Calculated properties

Q: What does r2SCAN+rVV10 give for a surface Si atom (bonded to 3 Si, and to Si of the adsorbate; 0.3 Å below the adsorbate-free surface's top heavy atom) beside reacted SiBr4 (split into Br3Si (on Si) and Br (on Si)) on clean (100) surface of silicon with p(2×2) ordering of buckled dimers (θ = 0.85 nm⁻²) (remark: other products may be lower)?
A: The shortest Si–Si bond length is 2.35 Å, the Si-Si bond length (max) is 2.42 Å and the bond distance r(Si–Si) to the adsorbate is 2.32 Å.